With r2SCAN meta-GGA, we obtain for the (110) surface of Fe5CoPt4 in Pmmm (4.3 Å film) a surface energy γ of 1.82 J m-2.

Calculations on a (101)-oriented surface of MgZr in P4/nmm, no. 129 (8.7 Å film) with rev-vdW-DF2 (remark: doubtful: it includes the strain energy of another functional's geometry) yield a surface energy γ of 1.38 J m-2.

Calculations on a (0001)-oriented surface of Ag2Pt7 in P-31m, no. 162 (6.9 Å film) with r2SCAN meta-GGA yield a surface energy γ of 1.43 J m-2.

With WC, we obtain for a (11-20)-oriented surface of Al2CuPtTi2 in P-6m2, no. 187 (4.3 Å film) (remark: doubtful: it includes the strain energy of another functional's geometry) a surface energy γ of 1.89 J m-2.

Calculations on the (10-10) surface of MgSc3In2 in P-3m1 (8.6 Å film) with HISS (remark: doubtful: it includes the strain energy of another functional's geometry) yield a surface energy γ of 1.26 J m-2.

Calculations on the (11-20) surface of InGeTe2 in R-3m (6.4 Å film) with DFT-LDA (remark: doubtful: it includes the strain energy of another functional's geometry) yield a surface energy γ of 0.53 J m-2.

Calculations on a (11-20)-oriented surface of Cu3Sn in P6_3/mmc, no. 194 (11.0 Å film) with DFT (PBEsol) yield a surface energy γ of 1.20 J m-2.

Calculations on a (100)-oriented surface of LaMgPd2Zn in I-4m2, no. 119 (8.0 Å film) with r2SCAN meta-GGA yield a surface energy γ of 1.12 J m-2.

Calculations on a (010)-oriented surface of Hg2MgSeTe2 in Cm, no. 8 (4.5 Å film) with DFT (PBEsol) yield a surface energy γ of 0.20 J m-2.

With DFT-LDA, we obtain for the (100) surface of RuO2 in P42/mnm (4.5 Å film) (remark: doubtful: it includes the strain energy of another functional's geometry) a surface energy γ of 2.05 J m-2.

Calculations on the (111) surface of WMo in Fd-3m (10.9 Å film) with TM (remark: doubtful: it includes the strain energy of another functional's geometry) yield a surface energy γ of 4.02 J m-2.

With r²SCAN+D4+SOC, we obtain for a (001)-oriented surface of CuIn2Sb2 in P2_1/c, no. 14 (11.2 Å film) (remark: doubtful: it includes the strain energy of another functional's geometry) a surface energy γ of 0.50 J m-2.

Calculations on a (110)-oriented surface of Ag3AuY2 in P4mm, no. 99 (7.8 Å film) with r2SCAN meta-GGA yield a surface energy γ of 1.03 J m-2.

Calculations on a (11-20)-oriented surface of AlAuTi in P-6m2, no. 187 (8.7 Å film) with EAM (force field) yield a surface energy γ of 0.97 J m-2.

Calculations on a (110)-oriented surface of AsCdNa in F-43m, no. 216 (9.2 Å film) with DFT-LDA yield a surface energy γ of 0.53 J m-2.

Calculations on a (100)-oriented surface of CuNi2Ti in Pmmn, no. 59 (6.3 Å film) with r²SCAN+rVV10 yield a surface energy γ of 2.34 J m-2.

With DFT (PBEsol), we obtain for a (110)-oriented surface of Sc4Y in I4/m, no. 87 (10.4 Å film) a surface energy γ of 1.37 J m-2.

Calculations on a (10-10)-oriented surface of LaO2Y in R-3m, no. 166 (11.0 Å film) with HSE12s (remark: doubtful: it includes the strain energy of another functional's geometry) yield a surface energy γ of 0.76 J m-2.

Calculations on a (11-20)-oriented surface of SeSiY2 in R-3m, no. 166 (6.1 Å film) with HSE06 hybrid DFT (remark: doubtful: it includes the strain energy of another functional's geometry) yield a surface energy γ of 1.42 J m-2.

Calculations on a (100)-oriented surface of IrNiTaZn in I-4m2, no. 119 (3.9 Å film) with PET-OMat-S (machine-learned potential) yield a surface energy γ of 2.07 J m-2.

With r2SCAN meta-GGA, we obtain for a (10-10)-oriented surface of Al5V in P6_322, no. 182 (8.4 Å film) a surface energy γ of 1.68 J m-2.

With r2SCAN meta-GGA, we obtain for a (010)-oriented surface of Ba2FN2 in C2/c, no. 15 (8.2 Å film) a surface energy γ of 0.63 J m-2.

With r2SCAN meta-GGA, we obtain for the (11-20) surface of HfZrO in P3m1 (6.5 Å film) a surface energy γ of 2.07 J m-2.

With DFT (PBEsol), we obtain for the (100) surface of ZrCoCu2 in I4/mmm (5.4 Å film) a surface energy γ of 2.37 J m-2.

With WC, we obtain for a (11-20)-oriented surface of CCrTi in R3m, no. 160 (8.9 Å film) (remark: doubtful: it includes the strain energy of another functional's geometry) a surface energy γ of 3.05 J m-2.

With r²SCAN+rVV10, we obtain for a (100)-oriented surface of Co3Pd in I4/mmm, no. 139 (7.2 Å film) a surface energy γ of 2.48 J m-2.

With vdW-DF3-opt2, we obtain for a (001)-oriented surface of Mg3N3W in Cmcm, no. 63 (8.9 Å film) (remark: doubtful: it includes the strain energy of another functional's geometry) a surface energy γ of 1.17 J m-2.

With HSE06 hybrid DFT, we obtain for the (101) surface of Y5PtZn4 in P4/mmm (10.4 Å film) (remark: doubtful: it includes the strain energy of another functional's geometry) a surface energy γ of 1.28 J m-2.

Calculations on the (11-20) surface of Mg4Au3Cu in R-3m (6.8 Å film) with r2SCAN meta-GGA yield a surface energy γ of 0.95 J m-2.

With r2SCAN meta-GGA, we obtain for a (010)-oriented surface of ordered Ga0.25Al0.75P0.5Sb0.5 in Cm, no. 8 (8.2 Å film) a surface energy γ of 0.69 J m-2.

Calculations on a (11-20)-oriented surface of KSbZn in P-6m2, no. 187 (4.5 Å film) with r2SCAN meta-GGA yield a surface energy γ of 0.45 J m-2.

Calculations on a (100)-oriented surface of Cu2Sc2Sn in P4/mbm, no. 127 (3.5 Å film) with PET-MAD-S 1.6 (machine-learned potential) yield a surface energy γ of 1.48 J m-2.